Calculated properties

When Zr2RuHg (P4/mmm) is calculated with HSE06, the elastic stiffness coefficient c13 is 117.0 GPa, the elastic stiffness coefficient c33 is 180.3 GPa, the elastic stiffness coefficient c44 is 43.79 GPa, the Voigt-Reuss-Hill Poisson ratio ν_VRH is 0.342, the longitudinal wave velocity of the polycrystalline aggregate is 4.537 km s⁻¹ and the S-wave velocity of the polycrystalline material is 2.225 km s⁻¹. When PSeCl (P3m1) is calculated with PBEsol+D3, the elastic stiffness coefficient c13 is 16.17 GPa, the elastic stiffness coefficient c33 is 43.52 GPa, the elastic stiffness coefficient c44 is 14.87 GPa and the Voigt-Reuss-Hill Poisson ratio ν_VRH is 0.243. We ran vdW-DF2 on LaCu2Al (R-3m) and found that its elastic stiffness coefficient c13 is 50.19 GPa, its elastic stiffness coefficient c33 is 85.74 GPa, its elastic stiffness coefficient c44 is 22.38 GPa, its Voigt-Reuss-Hill Poisson ratio ν_VRH is 0.322, its longitudinal wave velocity of the polycrystalline aggregate is 4.304 km s⁻¹ and its S-wave velocity of the polycrystalline material is 2.204 km s⁻¹. We ran HSE06 on Ba4N2FBr (R-3m) and found that its elastic stiffness coefficient c13 is 28.20 GPa, its elastic stiffness coefficient c33 is 75.04 GPa, its elastic stiffness coefficient c44 is 19.67 GPa, its Voigt-Reuss-Hill Poisson ratio ν_VRH is 0.298, its longitudinal wave velocity of the polycrystalline aggregate is 3.675 km s⁻¹ and its S-wave velocity of the polycrystalline material is 1.970 km s⁻¹. When ZnSiN2 (R3m) is calculated with optB88-vdW, the elastic stiffness coefficient c13 is 81.98 GPa, the elastic stiffness coefficient c33 is 361.1 GPa, the elastic stiffness coefficient c44 is 70.85 GPa, the Voigt-Reuss-Hill Poisson ratio ν_VRH is 0.280, the longitudinal wave velocity of the polycrystalline aggregate is 7.794 km s⁻¹ and the S-wave velocity of the polycrystalline material is 4.308 km s⁻¹. When CuNbAl2 (P4/mmm) is calculated with GGA-PBEsol, the elastic stiffness coefficient c13 is 95.57 GPa, the elastic stiffness coefficient c33 is 248.6 GPa, the elastic stiffness coefficient c44 is 101.2 GPa, the Voigt-Reuss-Hill Poisson ratio ν_VRH is 0.241, the longitudinal wave velocity of the polycrystalline aggregate is 6.714 km s⁻¹ and the S-wave velocity of the polycrystalline material is 3.921 km s⁻¹. We ran HSE06+D3(BJ) on HfZrPtS6 (P3m1) and found that its elastic stiffness coefficient c13 is 16.75 GPa, its elastic stiffness coefficient c33 is 52.53 GPa, its elastic stiffness coefficient c44 is 20.97 GPa and its Voigt-Reuss-Hill Poisson ratio ν_VRH is 0.208. We ran GGA-PBEsol on Cu3PtNi2 (P3m1) and found that its elastic stiffness coefficient c13 is 126.3 GPa, its elastic stiffness coefficient c33 is 334.9 GPa, its elastic stiffness coefficient c44 is 62.72 GPa, its maximum spin magnetic moment on a single atom is 0.448 Bohr magnetons, its Voigt-Reuss-Hill Poisson ratio ν_VRH is 0.323 and its longitudinal wave velocity of the polycrystalline aggregate is 5.190 km s⁻¹. When K2ScH5 (P4/mmm) is calculated with vdW-DF3-opt1, the elastic stiffness coefficient c13 is 5.73 GPa, the elastic stiffness coefficient c33 is 65.89 GPa, the elastic stiffness coefficient c44 is 7.55 GPa, the Voigt-Reuss-Hill Poisson ratio ν_VRH is 0.251, the longitudinal wave velocity of the polycrystalline aggregate is 4.518 km s⁻¹ and the S-wave velocity of the polycrystalline material is 2.605 km s⁻¹. When Sr2CaO3 (P-3m1) is calculated with GGA-PBEsol, the elastic stiffness coefficient c13 is 59.66 GPa, the elastic stiffness coefficient c33 is 183.0 GPa, the elastic stiffness coefficient c44 is 68.69 GPa, the Voigt-Reuss-Hill Poisson ratio ν_VRH is 0.236, the longitudinal wave velocity of the polycrystalline aggregate is 6.327 km s⁻¹ and the S-wave velocity of the polycrystalline material is 3.719 km s⁻¹. When TiNiAl2 (P4/mmm) is calculated with r²SCAN, the elastic stiffness coefficient c13 is 104.2 GPa, the elastic stiffness coefficient c33 is 200.3 GPa, the elastic stiffness coefficient c44 is 121.1 GPa, the Voigt-Reuss-Hill Poisson ratio ν_VRH is 0.248, the longitudinal wave velocity of the polycrystalline aggregate is 7.296 km s⁻¹ and the S-wave velocity of the polycrystalline material is 4.223 km s⁻¹. When NaSrCaInBr6 (R3) is calculated with GGA-PBEsol, the elastic stiffness coefficient c13 is 16.95 GPa, the elastic stiffness coefficient c33 is 24.22 GPa, the elastic stiffness coefficient c44 is 8.18 GPa, the Voigt-Reuss-Hill Poisson ratio ν_VRH is 0.370, the longitudinal wave velocity of the polycrystalline aggregate is 2.796 km s⁻¹ and the S-wave velocity of the polycrystalline material is 1.270 km s⁻¹. We ran HSE06 on HfZrAg2 (P4mm) and found that its elastic stiffness coefficient c13 is 95.31 GPa, its elastic stiffness coefficient c33 is 148.7 GPa, its elastic stiffness coefficient c44 is 74.02 GPa, its Voigt-Reuss-Hill Poisson ratio ν_VRH is 0.298, its longitudinal wave velocity of the polycrystalline aggregate is 4.299 km s⁻¹ and its S-wave velocity of the polycrystalline material is 2.307 km s⁻¹. We ran GGA-PBEsol on Ti2PdIn (P4/mmm) and found that its elastic stiffness coefficient c13 is 113.8 GPa, its elastic stiffness coefficient c33 is 197.1 GPa, its elastic stiffness coefficient c44 is 82.60 GPa, its Voigt-Reuss-Hill Poisson ratio ν_VRH is 0.347, its longitudinal wave velocity of the polycrystalline aggregate is 5.027 km s⁻¹ and its S-wave velocity of the polycrystalline material is 2.432 km s⁻¹. We ran LDA on Ba3Se2Te (P-3m1) and found that its elastic stiffness coefficient c13 is 31.59 GPa, its elastic stiffness coefficient c33 is 59.54 GPa, its elastic stiffness coefficient c44 is 33.35 GPa, its Voigt-Reuss-Hill Poisson ratio ν_VRH is 0.269, its longitudinal wave velocity of the polycrystalline aggregate is 3.635 km s⁻¹ and its S-wave velocity of the polycrystalline material is 2.044 km s⁻¹. We ran GGA-PBEsol on RbNa2H2F (I4/mmm) and found that its elastic stiffness coefficient c13 is 11.85 GPa, its elastic stiffness coefficient c33 is 40.67 GPa, its elastic stiffness coefficient c44 is 10.33 GPa, its Voigt-Reuss-Hill Poisson ratio ν_VRH is 0.263, its longitudinal wave velocity of the polycrystalline aggregate is 4.259 km s⁻¹ and its S-wave velocity of the polycrystalline material is 2.415 km s⁻¹.